Computed values

ωB97M-V without VV10//ωB97X-D3(BJ) gives gaseous TiCl3(OH) (name: trichloro(hydroxo)titanium) (remark: not checked against measurements) a mean static electronic polarizability of 12.4 Å³.

rev-vdW-DF2 predicts that a stack of α-In2Se3 (fourfold side down), α-In2Se3 (fourfold side down) and α-In2Se3 (fourfold side up) (bottom to top) in AbBcA BaAcB AcBbA stacking (sites lettered from the bottom, anions in capitals) (remark: not checked against measurements; rough, as the gap is nearly or fully closed) has a mean electrostatic potential at layer 2's atoms minus layer 1's (from the bottom) of -759.3 mV and a mean electrostatic potential at layer 3's atoms minus layer 2's (from the bottom) of 86.6 mV.

PBEsol ΔSCF on r²SCAN geometries gives the In vacancy (V_{In}) in In1 P1 (charge -3, atom: P with 3 In at 2.53 Å, 2.2 Å from the defect) (remark: such values missed their lab check, which had only other elements; one k-point can split like atoms by about 0.3 eV) a core-level P 2p binding-energy shift (relative to the perfect crystal) of -1.12 eV.

ωB97M-V//r²SCAN+rVV10 predicts that the reaction Al* + 3 F* + PMe3(g) → Al vacancy + AlF3(PMe3)(g) at a top Al atom (originally bonded to 2 O and 2 F) on amorphous Al2O3 with 7.2 F/nm² (1.11 nm^2 surface supercell) (remark: not checked against measurements; one patch of a glass that a learned potential made; the surface is metastable, as it has a lower form) has an overall reaction energy per atom removed of 1.63 eV.

LAK on r²SCAN geometries gives an O atom (bonded to 1 In and 2 Ga; 3.36 Å from the defect) at interstitial H (charge -1; as H on metal; nearest metals Ga at 1.5 Å, Ga at 2.8 Å, Ga at 3.1 Å, Ga at 3.3 Å and In at 3.4 Å) in amorphous In-Ga oxide (In:Ga = 1:5) (remark: such values missed their lab check; a learned potential made the glass; usually not the lowest form at this charge) a quadrupole coupling C_Q of ¹⁷O of 5.22 MHz.

r²SCAN-D4//ωB97X-D3(BJ) gives the gas-phase dissociative ionization e⁻ + TiF4(OMe2) → TiF3(OMe2) + F⁺ + 2 e⁻ (remark: not checked against measurements) a thermochemical threshold energy at 0 K of 23.45 eV.

LAK + Landauer transport predicts that the Σ5 (310)[001] symmetric tilt grain boundary in fluorite NiSi2 (remark: the same calculation in r2SCAN missed its lab check on pure metals' clean boundaries) has a specific resistance of 4.40 fΩ m², a mean electron reflection probability of 69.0 % and a Landauer conductance per area of 0.1570 ×10¹⁵ S/m².

optB88-vdW//rev-vdW-DF2 predicts that the reaction Co(Me-amd)2(g) + Al(C2H5)3(g) → CoAl(s) + 2 CH3CN(g) + 4 C2H4(g) + 2 HCN(g) + 9/2 H2(g) (Me-amd: N,N'-dimethylacetamidinate) (remark: this method missed its lab check, putting depositions too far uphill) has an electronic reaction energy of 6.27 eV, a reaction free energy with each gas at 1 bar (200 °C) of -1.84 eV, a reaction free energy with each gas at 1 bar (300 °C) of -3.24 eV and a reaction free energy with each gas at 1 bar (400 °C) of -4.63 eV.

HSE06 + Boltzmann transport with a constant mean free path predicts that TaNi2Te3 (P21/m) (r2SCAN structure, axes b < a < c) (remark: the same calculation in r2SCAN missed its lab check; without dispersion, so weakly bound layers or chains may lie too far apart; the mean Hall coefficient's sign depends on the scattering that is assumed; so anisotropic that a polycrystal's value can lie far from the mean; numerically unsure, as it hardly conducts in one direction) has an apparent carrier density from the size of the mean Hall coefficient at 295 K of 0.685 ×10²² cm⁻³.

r2SCAN gives the vacancy left by removing one Rh atom from the Rh/Si-terminated (010) surface of MnP-type RhSi (bulk-truncated surface) (remark: this method missed its lab check on pure metals' adatoms) a migration barrier (along [100]) of 1.01 eV and an activation energy of diffusion, formation plus migration (along [100], stoichiometric crystal at 300 °C) of 1.81 eV.

optB88-vdW//rev-vdW-DF2 gives the reaction HBr* + O* → OH* + Br* on Si-terminated hexagonal MoSi2(10-11) (remark: the same calculation in rev-vdW-DF2 missed its lab check) an activation barrier from the separately adsorbed reactants of 0.19 eV.

PBE0-D3(BJ)//ωB97X-D3(BJ) gives gaseous CCl2 (name: dichloromethylene) (remark: this method's mean absolute error is over its lab check's limit) an adiabatic electron affinity of 1.68 eV.

HSE06 gives Ru on Zr's site in monoclinic ZrO2 (P21/c) (net spin 2 μB at charge 0 and 1 μB at charge -1) (remark: such values missed their lab check) a relaxation energy (charge 0, from the geometry of charge -1) of 0.83 eV, a Huang Rhys factor (charge 0, from the geometry of charge -1) of 14, an effective phonon energy (charge 0, along the 0/-1 configuration coordinate) of 50 meV, a relaxation energy (charge -1, from the geometry of charge 0) of 0.86 eV, a Huang Rhys factor (charge -1, from the geometry of charge 0) of 15 and an effective phonon energy (charge -1, along the 0/-1 configuration coordinate) of 50 meV.

HSE06-D3(BJ)//r²SCAN+rVV10 gives the reaction [C4H10O3Si]H* + RuO4 → [C4H10O3Si]RuO3(OH)* at a full inhibitor layer of butyltrihydroxysilane (bound by Si(nBu)(OH)3 → SiC4H11O3* + H*; 2.8 per nm²), less one molecule per cell, on methylated a-SiO2 slab modeling SiOCH, bearing 2.8 Si-CH3 groups and 1.4 OH groups per nm² (simulation cell cross-section 1.45 nm²) (remark: not checked against measurements; an unconfirmed saddle; one patch of a glass that a learned potential made; the slab may have a lower form) a transition-state energy (relative to the separated reactants) of 0.77 eV and an activation barrier (from the adsorbed state) of 1.59 eV.

PBEsol on HSE06 geometries predicts that the N–vacancy complex (N_{C}–V_{Si}) in 4H-SiC (P6_3mc, No. 186) (4H polytype, charge -1, spin 1, on the hexagonal site of C and the quasi-cubic site of Si, about Cs symmetry, nucleus: Si with 4 C at 1.84 to 1.90 Å, 1.84 Å from the atom with the most spin, mean of 2 alike) has a net spin on the atom (in its Voronoi cell) of 0.019 electrons.

rev-vdW-DF2 gives the band of the Si-H stretch of SiH bonded to three Si (one mode per cell) at the reacting site after the step Si-H* + HfBr4 → Si-HfBr3* + HBr on H-passivated Si(100)-2×1 surface made up of H–Si–Si–H dimers (supercell cross-section 1.2 nm²) (remark: not checked against measurements; the product may have lower forms) an infrared intensity (per cell, field normal to the surface) of 6.7 km/mol.